Simulation summary

formula, space group, theory, result
triclinic Rb2KWCl8, "P-1, triclinic", r²SCAN+U+rVV10, [1−1−1] hole mass 3.0 mₑ; effective mass of holes at 20° to the a-axis 12 mₑ; m*_h (15° off [01−1]) 38 mₑ
KNpF8, P4/nmm, DFT (r2SCAN), ab-plane hole mass 6.5 mₑ
C14H4Br10, P-1, r²SCAN+rVV10, valence-band hole effective mass at an angle of 9° to c 1.0 mₑ; effective mass of holes at 25° to the a-axis 2.4 mₑ; m_h* (5° from b*) 11 mₑ
triclinic KBrCl3, "P1, triclinic", r²SCAN+rVV10, effective mass of holes at 3° to the a-axis 1.6 mₑ; effective mass of holes at 7° to the b-axis 14 mₑ; hole effective mass perpendicular to the ab plane 33 mₑ
Rb2Hg2PdBr8, C2/m, r²SCAN+rVV10, hole effective mass along [001] 4.3 mₑ; hole effective mass along [010] 9.2 mₑ; hole effective mass perpendicular to the bc plane 17 mₑ
triclinic CrV2O6, "P-1, triclinic", r²SCAN+U, valence-band hole effective mass at an angle of 2° to c 2.3 mₑ; effective mass of holes at 14° to the a-axis 5.4 mₑ
triclinic CaAl2Si6O16, "P1, triclinic", DFT (r2SCAN), effective mass of holes at 9° to the ab-plane normal 3.8 mₑ; effective mass of holes at 10° to the a-axis 44 mₑ
monoclinic K2Os3WO12, "Cm, monoclinic", DFT (r2SCAN), hole effective mass along [010] 1.1 mₑ; hole effective mass at 14° from the a* axis 7.5 mₑ; valence-band hole effective mass at an angle of 14° to c 22 mₑ
tetragonal BaHfN2, "I-42d, tetragonal", DFT (r2SCAN), ab-plane hole mass 0.72 mₑ; hole effective mass along [001] 1.6 mₑ
orthorhombic HgZnO2, "Pna21, orthorhombic", DFT (r2SCAN), "hole effective mass along [010] 1.9 mₑ; m*_h,a 6.5 mₑ; hole effective mass along [001] 21 mₑ"
monoclinic BaTiO3, "P21/m, monoclinic", DFT (r2SCAN), hole effective mass along [010] 1.0 mₑ; effective mass of holes at 3° to the a-axis 2.9 mₑ; effective mass of holes at 3° to the ab-plane normal 19 mₑ
orthorhombic RbAgCu2Br4, "I222, orthorhombic", r²SCAN+rVV10, "hole effective mass along [010] 0.99 mₑ; hole effective mass along [001] 1.9 mₑ; m*_h,a 1.9 mₑ"
K3Tl3SnO8, R-3m, DFT (r2SCAN), ab-plane hole mass 1.7 mₑ; hole effective mass along [001] 6.1 mₑ
marcasite FeTe2, "Pnnm, orthorhombic", DFT (r2SCAN), "hole effective mass along [001] 0.31 mₑ; m*_h,a 0.57 mₑ; hole effective mass along [010] 0.81 mₑ"
orthorhombic Ca2CrO4, "Pna21, orthorhombic", r²SCAN+U, hole effective mass along [010] 6.2 mₑ; hole effective mass along [001] 26 mₑ
Ca2N2S, C2/c, DFT (r2SCAN), hole effective mass along [010] 1.5 mₑ; m*_h (24° off [10−1]) 2.1 mₑ; m*_h (12° off [101]) 7.1 mₑ
AgCO2N6, P2/c, DFT (r2SCAN), hole effective mass at 7° from the a* axis 1.5 mₑ; hole effective mass along [010] 3.2 mₑ; valence-band hole effective mass at an angle of 7° to c 4.2 mₑ
trigonal Cs3ICl2, "P-3m1, trigonal", r²SCAN+rVV10, ab-plane hole mass 3.7 mₑ
orthorhombic Ga5P3Se2S, "Pmm2, orthorhombic", DFT (r2SCAN), "m*_h,a 0.40 mₑ; hole effective mass along [001] 2.0 mₑ"
Ca4ZrTi3Ge4O20, P-1, DFT (r2SCAN), valence-band hole effective mass at an angle of 18° to c 2.1 mₑ; hole effective mass at 6° from the a* axis 3.7 mₑ; m_h* (17° from b*) 11 mₑ
monoclinic Pr4B4O11F2, "C2/c, monoclinic", DFT (r2SCAN), hole effective mass at 3° from the a* axis 2.9 mₑ; hole effective mass along [010] 6.2 mₑ; valence-band hole effective mass at an angle of 3° to c 17 mₑ
monoclinic CaPtF6, "C2/m, monoclinic", DFT (r2SCAN), effective mass of holes at 9° to the a-axis 7.4 mₑ; hole effective mass along [010] 8.0 mₑ; effective mass of holes at 9° to the ab-plane normal 12 mₑ
triclinic In4Sn3O12, "P1, triclinic", DFT (r2SCAN), hole effective mass at 24° from the a* axis 5.1 mₑ; m*_h (24° off [1−10]) 8.4 mₑ; m*_h (21° off [11−1]) 15 mₑ
orthorhombic Nd3TaO7, "Cmcm, orthorhombic", DFT (r2SCAN), "m*_h,a 0.98 mₑ; hole effective mass along [010] 3.4 mₑ; hole effective mass along [001] 3.8 mₑ"
rhombohedral LaAu3F12, "R-3c, rhombohedral", DFT (r2SCAN), ab-plane hole mass 18 mₑ; hole effective mass along [001] 10 mₑ
monoclinic PuOF2, "C2/c, monoclinic", DFT (r2SCAN), effective mass of holes at 3° to the ab-plane normal 1.4 mₑ; hole effective mass along [010] 7.0 mₑ; effective mass of holes at 3° to the a-axis 7.8 mₑ
hexagonal AuVS2, "P63/mmc, hexagonal", DFT (r2SCAN), ab-plane hole mass 1.6 mₑ; hole effective mass along [001] 2.4 mₑ
orthorhombic Fr2PtSe2, "Immm, orthorhombic", r²SCAN+rVV10, "hole effective mass along [010] 0.72 mₑ; m*_h,a 0.90 mₑ; hole effective mass along [001] 1.2 mₑ"
tetragonal AgGaSnSe4, "I-4, tetragonal", r²SCAN+rVV10, ab-plane hole mass 1.1 mₑ; hole effective mass along [001] 0.93 mₑ
orthorhombic Sr3P3O10Cl, "Pnma, orthorhombic", DFT (r2SCAN), "hole effective mass along [010] 6.6 mₑ; hole effective mass along [001] 8.1 mₑ; m*_h,a 12 mₑ"
tetragonal Ca5Bi3F, "I4/mcm, tetragonal", r²SCAN+rVV10, ab-plane hole mass 0.22 mₑ; hole effective mass along [001] 1.1 mₑ
monoclinic PtVSe4, "Cm, monoclinic", r²SCAN+rVV10, hole effective mass at 12° from the a* axis 0.63 mₑ; valence-band hole effective mass at an angle of 12° to c 1.4 mₑ; hole effective mass along [010] 1.6 mₑ